Compound  Symmetry  Case  Method  Remark  Result
cubic MgAuAl  F-43m  -  r²SCAN, for the best-conducting or the mean polarisation  -  ħω_p of the lowest plasmon (most conductive polarisation or polarisation average) 2.99 eV
rhombohedral PbPo6Te2  R-3  -  r²SCAN, for the best-conducting or the mean polarisation  -  ħω_p of the lowest plasmon (most conductive polarisation or polarisation average) 5.44 eV
LiWO3  R3c  wavelength: 633, thickness: 200  PBEsol, for the best-conducting or the mean polarisation  -  ħω_p of the lowest plasmon (most conductive polarisation or polarisation average) 2.43 eV
cubic lutetium hexaboride (LuB6)  Pm-3m  -  r²SCAN, for the best-conducting or the mean polarisation  -  ħω_p of the lowest plasmon (most conductive polarisation or polarisation average) 1.91 eV
cubic YPt2Cd  Fm-3m  -  r²SCAN, for the best-conducting or the mean polarisation  above a zero of ε1 at 2.97 eV that is too damped to count  ħω_p of the lowest plasmon (most conductive polarisation or polarisation average) 11.45 eV
YCuSi  P63/mmc  wavelength: 633, thickness: 10  r²SCAN, for the best-conducting or the mean polarisation  -  ħω_p of the lowest plasmon (most conductive polarisation or polarisation average) 15.03 eV
monoclinic CoTeSeBr2  Pm  wavelength: 1064, thickness: 10  r²SCAN+rVV10, for the best-conducting or the mean polarisation  -  ħω_p of the lowest plasmon (most conductive polarisation or polarisation average) 4.80 eV
orthorhombic KTlCl  Cmcm  -  r²SCAN+rVV10, for the best-conducting or the mean polarisation  -  ħω_p of the lowest plasmon (most conductive polarisation or polarisation average) 4.09 eV
BaPt2Cd2  I4/mmm  wavelength: 633, thickness: 10  PBEsol, for the best-conducting or the mean polarisation  -  ħω_p of the lowest plasmon (most conductive polarisation or polarisation average) 5.67 eV
hexagonal Lu2SnC  P63/mmc  wavelength: 633, thickness: 10  r²SCAN+rVV10, for the best-conducting or the mean polarisation  -  ħω_p of the lowest plasmon (most conductive polarisation or polarisation average) 15.50 eV; photon energy at which the interband ε_2 reaches 1 for the best-conducting or the mean polarization 0.86 eV
ThCr2Si2-type LuIr2Si2  I4/mmm  -  r²SCAN, for the best-conducting or the mean polarisation  above a zero of ε1 at 2.85 eV that is too damped to count  ħω_p of the lowest plasmon (most conductive polarisation or polarisation average) 18.53 eV
tetragonal ThAsPo3  P4/nmm  -  r²SCAN+rVV10, for the best-conducting or the mean polarisation  -  ħω_p of the lowest plasmon (most conductive polarisation or polarisation average) 14.85 eV
orthorhombic TaPd2  Immm  -  r²SCAN, for the best-conducting or the mean polarisation  above a zero of ε1 at 1.77 eV that is too damped to count  ħω_p of the lowest plasmon (most conductive polarisation or polarisation average) 10.47 eV
Mg5InGa  C2/m  -  r²SCAN, for the best-conducting or the mean polarisation  above a zero of ε1 at 0.94 eV that is too damped to count  ħω_p of the lowest plasmon (most conductive polarisation or polarisation average) 11.96 eV
cubic Sr2TaReO6  Fm-3m  -  r²SCAN, for the best-conducting or the mean polarisation  -  ħω_p of the lowest plasmon (most conductive polarisation or polarisation average) 1.41 eV
SrNi2As2  I4/mmm  wavelength: 633, thickness: 10  PBEsol, for the best-conducting or the mean polarisation  -  ħω_p of the lowest plasmon (most conductive polarisation or polarisation average) 2.49 eV
hexagonal Pd6Si2P  P-62m  -  r²SCAN, for the best-conducting or the mean polarisation  -  ħω_p of the lowest plasmon (most conductive polarisation or polarisation average) 18.77 eV
cubic Nb6PdSn  Pm-3  wavelength: 633, thickness: 10  r²SCAN, for the best-conducting or the mean polarisation  -  ħω_p of the lowest plasmon (most conductive polarisation or polarisation average) 20.91 eV
rhombohedral CdSb8As  R3m  -  r²SCAN+rVV10, for the best-conducting or the mean polarisation  -  ħω_p of the lowest plasmon (most conductive polarisation or polarisation average) 15.42 eV
orthorhombic LiNb2O5  Cmcm  -  r²SCAN, for the best-conducting or the mean polarisation  -  ħω_p of the lowest plasmon (most conductive polarisation or polarisation average) 2.17 eV
hexagonal ThNiSi  P63/mmc  -  r²SCAN, for the best-conducting or the mean polarisation  above a zero of ε1 at 0.34 eV that is too damped to count  ħω_p of the lowest plasmon (most conductive polarisation or polarisation average) 15.36 eV
tetragonal Nb3Pd8In7  P4/mmm  -  r²SCAN, for the best-conducting or the mean polarisation  above a zero of ε1 at 4.21 eV that is too damped to count  ħω_p of the lowest plasmon (most conductive polarisation or polarisation average) 12.25 eV
SrIn2Sn  P4/mmm  -  r²SCAN, for the best-conducting or the mean polarisation  -  ħω_p of the lowest plasmon (most conductive polarisation or polarisation average) 11.84 eV
ullmannite-type PdSbS  -  -  r²SCAN, for the best-conducting or the mean polarisation  above a zero of ε1 at 0.26 eV that is too damped to count  ħω_p of the lowest plasmon (most conductive polarisation or polarisation average) 18.68 eV